Calculated properties

DFT (r2SCAN) gives a neutral Sn vacancy (next to 1 Ge and 3 Sn) in SnGe3 in P1 (24-atom cell) a mean outward shift of the defect site's first shell of neighbours of -0.430 Å and a largest shift of a host atom of 0.621 Å.
DFT-PBEsol predicts that a neutral Sn vacancy in SnSi7 in P3m1 (32-atom cell) has a mean outward shift of the defect site's first shell of neighbours of -0.587 Å and a largest shift of a host atom of 0.727 Å.
DFT-PBEsol gives a neutral Ti vacancy defect in ZrTiSi2 in P2_1/m, No. 11 (32-atom cell) a mean outward shift of the defect site's first shell of neighbours of -0.060 Å and a largest shift of a host atom of 0.115 Å.
DFT (r2SCAN) predicts that a neutral Te vacancy defect (site 5 of 6) in CdZn5Te6 in P1, No. 1 (24-atom cell) has a mean outward shift of the defect site's first shell of neighbours of -0.124 Å and a largest shift of a host atom of 1.115 Å.
DFT (LDA) predicts that neutral Ti on the Nb site in TiNbO4 in P-42_1m, No. 113 (24-atom cell) has a mean outward shift of the defect site's first shell of neighbours of -0.020 Å and a largest shift of a host atom of 0.074 Å.
DFT (LDA) predicts that a neutral Se vacancy (site 2 of 6) in MgCd4ZnSe6 in Pm (24-atom cell) has a mean outward shift of the defect site's first shell of neighbours of -0.302 Å and a largest shift of a host atom of 0.709 Å.
DFT-PBEsol predicts that neutral Ga on the In site in InGa3As4 in R3m, No. 160 (32-atom cell) has a mean outward shift of the defect site's first shell of neighbours of -0.112 Å and a largest shift of a host atom of 0.135 Å.
DFT (r2SCAN) gives a neutral P vacancy in InGaP2 in R-3m (28-atom cell) a mean outward shift of the defect site's first shell of neighbours of 0.198 Å and a largest shift of a host atom of 0.250 Å.
DFT-PBEsol gives a neutral In vacancy defect (site 2 of 3) in InAlSb2 in Cm, No. 8 (36-atom cell) a mean outward shift of the defect site's first shell of neighbours of -0.389 Å and a largest shift of a host atom of 0.502 Å.
PBE+D3(BJ) predicts that a neutral S vacancy defect (site 3 of 3) in W2S3Te in P3m1, No. 156 (24-atom cell) has a mean outward shift of the defect site's first shell of neighbours of -0.033 Å and a largest shift of a host atom of 0.041 Å.
DFT-PBE gives neutral Al on the Sb site in Al3As2Sb in Cm, No. 8 (30-atom cell) a mean outward shift of the defect site's first shell of neighbours of -0.099 Å and a largest shift of a host atom of 0.386 Å.
DFT-PBE predicts that a neutral Ga vacancy defect (site 2 of 2) in In3Ga2As5 in Cm, No. 8 (30-atom cell) has a mean outward shift of the defect site's first shell of neighbours of -0.231 Å and a largest shift of a host atom of 0.387 Å.
DFT-PBEsol gives a neutral Si vacancy in Ge3Si in C2/m (under +0.8% of biaxial strain in the (100) plane ({111} on the underlying cubic axes), 32-atom cell) a mean outward shift of the defect site's first shell of neighbours of -0.307 Å and a largest shift of a host atom of 0.395 Å.
DFT-PBE predicts that a neutral Hf vacancy defect in Hf2ZrTiO8 in I-42m, No. 121 (24-atom cell) has a mean outward shift of the defect site's first shell of neighbours of 0.352 Å and a largest shift of a host atom of 0.460 Å.
DFT-PBEsol predicts that a neutral Cu vacancy defect in RuCuAl4 in I422, No. 97 (24-atom cell) has a mean outward shift of the defect site's first shell of neighbours of -0.033 Å and a largest shift of a host atom of 0.064 Å.
DFT-PBE predicts that a neutral S vacancy (next to 1 Cd and 3 Zn) in Cd2Zn3S4Se in Cm (30-atom cell) has a mean outward shift of the defect site's first shell of neighbours of 0.010 Å and a largest shift of a host atom of 0.774 Å.